Computed values

We ran r²SCAN on Ti-doped rutile GeO$_2$ (P42/mnm) with 4.17% of the Ge sites substituted (1.5×10²¹ cm⁻³) (periodic charge-neutral doping, pristine r2SCAN lattice constants, SOC not included) (remark: not checked against measurements) and found that its mean energy of the third-lowest Ti d level in the conduction band (above the valence band edge) is 5.67 eV, its bottom of the third-lowest Ti d level in the conduction band (above the valence band edge) is 5.19 eV, its top of the third-lowest Ti d level in the conduction band (above the valence band edge) is 6.29 eV, its filling of the third-lowest Ti d level in the conduction band is 0.0 % and its share on Ti of the third-lowest Ti d level in the conduction band is 35 %.